First-principles data

At the r²SCAN+rVV10 level, C13H10O3S4 (P-1) shows a NN C–H separation of 1.08 angstrom, a NN C–O separation of 1.21 angstrom, a minimum C–C interatomic distance of 1.34 angstrom and a NN C–S separation of 1.70 angstrom.
According to r²SCAN+U+rVV10, C3H9Cl3MnN2O2 (Pca21) has a B/G ratio of 2.65, a longitudinal speed of sound of 4.00 km/s, a v_t of 2.01 km/s, an average speed of sound of 2.25 km/s, a Debye temperature (Θ_D) of 294 K and a lower limit of lattice thermal conductivity of 0.86 W/mK.
According to r²SCAN+rVV10, C6H14N4O4S (C2/c) has a NN H–N separation of 1.02 angstrom, a NN C–H separation of 1.09 angstrom, a NN C–O separation of 1.24 angstrom and a NN O–S separation of 1.44 angstrom.
According to r2SCAN, RhLaF7 (P2_1/c) has a largest on-site spin moment (sphere-integrated) of 0.58 μ_B and a stabilization energy of the best altermagnetic state over the best competing magnetic state of -2.3 meV per magnetic atom.